Computed values

Within r2SCAN+rVV10, a gain peak (mostly the antisymmetric As-H stretch of AsH2 bonded to Ge) in the infrared difference spectrum (after less before, reacting groups only, field normal to the surface, 20 cm-1 line width) of the step AsH3(g) → AsH2* + H* (at the two atoms of one dimer (bare Ge and bare Ge)) on Si(001)-2×1 with all other surface sites capped by H (slab model with a cell area of 2.4 nm²) (remark: not checked against measurements; this method's intensities are noisy on Si and Ge, and weak ones by twofold or more; the product may have lower forms) is found to have an increase in infrared intensity per cell (equivalent single line of the same height) of 4.5 km/mol.
Within r2SCAN+rVV10, a gain peak (mostly the antisymmetric deformation of CH3 bonded to Si) in the infrared difference spectrum (after less before, reacting groups only, field normal to the surface, 20 cm-1 line width) of the step O-H* + SiMe3Cl → O-SiMe3* + HCl on amorphous SiO2 with 4.1 OH per nm² (1.5 nm² cell) (remark: not checked against measurements; one small patch, and a learned potential made the glass; the product may have lower forms) is found to have an increase in infrared intensity per cell (equivalent single line of the same height) of 4.4 km/mol.
Within r2SCAN+rVV10, a gain peak (mostly the Si-H stretch of SiH bonded to two Ge) in the infrared difference spectrum (after less before, reacting groups only, field normal to the surface, 20 cm-1 line width) of the step Cl* + H* → HCl(g) (with both atoms from the first of two neighbouring top atoms that aren't dimerised (SiH-Cl and SiH-H); each site atom also has an outer H) on otherwise H-covered Ge(001)-2×1, with its top layer of Si (slab model with a cell area of 2.6 nm²) (remark: not checked against measurements; this method's intensities are noisy on Si and Ge, and weak ones by twofold or more; the product may have lower forms) is found to have an increase in infrared intensity per cell (equivalent single line of the same height) of 20 km/mol.
Within r2SCAN+rVV10, a gain peak (mostly the O-C stretch of CH3 bonded to O; the higher in wavenumber of 2 such) in the infrared difference spectrum (after less before, reacting groups only, field normal to the surface, 20 cm-1 line width) of the step O-H* + Hf(OMe)4 → O-Hf(OMe)3* + MeOH on hydroxylated α-Al2O3(0001), with 15.3 bridging OH per nm² (1.4 nm² cell) (remark: not checked against measurements; the product may have lower forms) is found to have an increase in infrared intensity per cell (equivalent single line of the same height) of 60 km/mol.
A gain peak (mostly the bend of NH bonded to two Si; the higher in wavenumber of 2 such) in the infrared difference spectrum (after less before, reacting groups only, field normal to the surface, 20 cm-1 line width) of the step N-H* + SiMe2(NMe2)2 → N-SiMe(NMe2)2* + CH4 on NH$_2$/NH-terminated β-Si$_3$N$_4$(0001) (6.0 NH$_2$ nm⁻², 6.0 NH nm⁻²) (slab model with a cell area of 1.5 nm²) was studied in r2SCAN+rVV10 (remark: not checked against measurements; the product may have lower forms), where its increase in infrared intensity per cell (equivalent single line of the same height) equals 47 km/mol.